Na3BaEu2BiSb2 in #38 was studied in r2SCAN+U, where its fastest magnon speed equals 1.0 km/s and its slowest magnon speed equals 0.84 km/s. Bi(CO3)F in #189 was studied in r²SCAN, where its formation energy equals -1.68 eV/atom.